Computed values

Task: estimate the r2SCAN meta-GGA result for Rb3Li2ZnF9 in P-3m1.
Answer: mean Bader charge (Rb) 0.91 e, mean Bader charge (Li) 0.92 e, mean Bader charge (Zn) 1.76 e and mean Bader charge (F) -0.70 e

Q: What does r2SCAN meta-GGA give for tetragonal TiPd$_{14}$In in P4/mmm?
A: The electrons per atom (filled shells, Ti 3d) is 2.5, the band centre from the Fermi level (filled shells, Ti 3d) is -2.66 eV, the electrons per atom (filled shells, Pd 4d) is 9.3, the band centre from the Fermi level (filled shells, Pd 4d) is -2.63 eV, the electrons per atom (filled shells, In 5s) is 1.1 and the band centre from the Fermi level (filled shells, In 5s) is -6.60 eV.

Q: What does r2SCAN meta-GGA give for tetragonal Mn$_{2}$IrS$_{4}$ in P4$_{1}$22?
A: The cohesive energy with spin-orbit coupling is 4.32 eV/atom.

Q: What does r2SCAN+rVV10 give for Na2Ga2Te3Se in C2?
A: The quadrupole coupling size (Ga) is 13.3 MHz, the highest NQR line (Ga) is 6.64 MHz, the field gradient Vzz (Se) is -23.5 ×10²¹ V/m² and the field gradient's asymmetry (Se) is 0.81.

Q: What does r2SCAN+rVV10 give for orthorhombic BaSnS$_{3}$ in Cmcm?
A: The hole mass (along a) is 0.48 m_e, the hole mass (along c) is 1.8 m_e and the hole mass (along b) is 3.1 m_e.

Q: What does r2SCAN+rVV10 give for monoclinic SrPaBr$_{6}$ in C2/c?
A: The magnetisation is 0.038 T.

Task: estimate the r2SCAN meta-GGA result for Rb3Bi2PaO9 in P-3m1.
Answer: hole mass (in the ab plane) 2.7 m_e and hole mass (along c) 6.7 m_e

Task: estimate the r2SCAN meta-GGA result for rhombohedral MgIn$_{8}$Ga$_{6}$ in R$\bar{3}$.
Answer: electrons per atom (filled shells, Ga 4p) 2.2 and band centre from the Fermi level (filled shells, Ga 4p) -2.93 eV